First-principles data

According to the study of doping limits (r2SCAN+rVV10, against HSE06's band edges), CaSc₂Se₄ in Pnma has an EF − EV at the p-type doping limit of -0.41 eV and an n-type doping limit below the conduction band minimum of -0.09 eV.

At the DFT-r2SCAN level, Sr3EuRhO6 in R-3c shows a mass density of 6.42 g/cm³, a decomposition energy ΔEd (compound minus competing phases) of -50 meV atom⁻¹ and a crystal binding energy relative to isolated atoms of 5.38 eV per atom.

At the DFT-PBE level, Ba₂La₂Rh₇ in P3̄m1 shows a heat of formation of -0.4 eV per atom.

At the r2SCAN+rVV10 level, thallium tin trichloride in Pnma shows a mass density of 5.09 g/cm³, a decomposition energy ΔEd (compound minus competing phases) of 7 meV atom⁻¹ and a crystal binding energy relative to isolated atoms of 3.18 eV per atom.

At the DFT-r2SCAN level, SrAl₂GeO₆ in P2₁ shows a heat of formation of -2.8 eV per atom.

According to r2SCAN+rVV10, AgTi₂TaS₆(21̄1̄6) in R3̄ has a surface energy σ of 0.5 J/m2.

At the DFT-r2SCAN level, the (001) surface of Lu2Ru2Al in Immm shows a WF of 2.5 eV.

At the r2SCAN+rVV10 level, the (0001) surface of CuZrTe2 in P3m1 shows a surface energy σ of 0.0 J/m2.

At the RPBE level, the (013) surface of RhPtSb in Pnma shows an Ead of H using RPBE of -0.43 eV, an E_ads of CH₃ (RPBE) of 0.69 eV and a relative adsorption energy Ead(H) − Ead(CH₃) at the RPBE level of -1.11 eV.

According to DFT-HSE06, aluminium oxychloride in Pmmn has a calculated electronic band gap of 7.3 eV.

According to PBE, AO-terminated BaZrO₃ in contact with SrIrO₃ at −2% strain has an EOT of the interfacial dead layer of 0.336 Å of SiO₂ and a work of separation of 2.97 J/m2.

According to DFT-PBE, ScSeS(001) in Immm (remark: perhaps lowered by a distortion) has a surface energy σ of 0.4 J/m2.